monoclinic HfO₂ [No. 14], H–W complex (Hᵢ–W_Hf), charge -1, spin 1, about C1 symmetry, nucleus: W with 1 H at 1.64 Å and 7 O at 2.01 to 2.67 Å, part of the defect and with the most spin by DD-PBE0 on HSE06 geometries → Voronoi spin population of the atom 1.460 electrons
4H-SiC, Cl–Al complex (ClC–AlSi), 4H polytype, charge -1, spin 1/2, on the hexagonal site of C and the quasi-cubic site of Si, about C1 symmetry, nucleus: Si with 4 C at 1.88 to 1.90 Å and 1 Si at 2.63 Å, 2.63 Å from the atom with the most spin by HSE06 → Voronoi spin population of the atom 0.058 electrons, s contribution to the site's PAW-sphere spin magnetisation 0.002 electrons, spin-up minus spin-down p occupation in the atom's PAW sphere 0.002 electrons, integrated d spin density inside the atomic PAW sphere 0.015 electrons